DFT results

Formula & Space group & Functional & Result \\
\hline
monoclinic CdGaF5 & C2/c & r2SCAN meta-GGA & volume 13.6 Å³ per atom \\
Pd2HfS6 & P3m1 & r²SCAN+rVV10 & enthalpy of formation -0.76 eV per atom \\